Calculated properties

At the HISS level, an O vacancy near the interface of amorphous HfO2 on amorphous In3GaZn2O8 (0.5 Å into the amorphous In3GaZn2O8 from interface 1, at a site bonded to 1 Ga + 1 Hf + 1 Zn) (remark: one site in one model; a metastable level in HSE06; the glass itself may hold the carrier; a lower structure may be missing; the same calculation in HSE06 missed its lab check) shows an ε(+2/+1) − E_VBM, a-In3GaZn2O8 of 2.98 eV. At the HSE06 hybrid DFT level, an In vacancy near the interface of amorphous Al2O3 on amorphous In3GaZn2O8 (2.3 Å into the amorphous In3GaZn2O8 from interface 1) (remark: one site in one model; the glass itself may hold the carrier; the defect moves or rebonds away from this site; this method missed its lab check) shows an ε(+1/0) − E_VBM, a-In3GaZn2O8 of 1.31 eV.